Mn ad-cluster of 5 atoms on a freestanding MoS$_2$ sheet one layer thick, lacking one in 16 of its top S atoms, lowest flat-lying form
functional: r2SCAN+rVV10
remark: the flat form isn't level
smallest Mn-Mn separation within the cluster: 2.49 Å
shortest interatomic distance to S in the surface: 2.35 Å
overall charge state of the cluster from Bader charge analysis: 2.40 e
cluster-projected net spin moment, Hirshfeld scheme: 4.2 μB
adhesion energy from a single-point free-cluster reference at the supported geometry (positive if bound): 7.15 eV